Computed values

Nb4AlSnC2 (P-6m2)
functional: r²SCAN
density: 7.39 g/cm³
energy above competing phases: 17 meV/atom
cohesive energy: 6.50 eV/atom
states at Fermi level: 0.45 per eV per atom

CdZr2Ti2N3 (P63/mmc), no spin
functional: r²SCAN
density: 6.76 g/cm³
cohesive energy: 6.03 eV/atom
states at Fermi level: 0.461 per eV per atom

SnTi₃O₈ (P2/m)
functional: r²SCAN
density: 4.99 g/cm³
energy above competing phases: 26 meV/atom
cohesive energy: 6.27 eV/atom

CdZn3Se4 (I-42m)
functional: r2SCAN+rVV10
density: 5.45 g/cm³
cohesive energy: 2.94 eV/atom

WCdSr₂O₆ (P2₁/c)
functional: r²SCAN
density: 6.90 g/cm³
energy above competing phases: -14 meV/atom
cohesive energy: 5.60 eV/atom

BiCd24Be7Se32 (P-43m)
functional: r2SCAN+rVV10
density: 5.53 g/cm³
energy above competing phases: 64 meV/atom
cohesive energy: 3.00 eV/atom
states at Fermi level: 0.13 per eV per atom

MoV₇ (R3̄m)
functional: r²SCAN
density: 6.89 g/cm³
energy above competing phases: 16 meV/atom
cohesive energy: 4.83 eV/atom
states at Fermi level: 1.27 per eV per atom

CaPt5As (P4/mmm)
functional: r²SCAN
density: 15.41 g/cm³
energy above competing phases: 76 meV/atom
cohesive energy: 5.31 eV/atom
states at Fermi level: 0.32 per eV per atom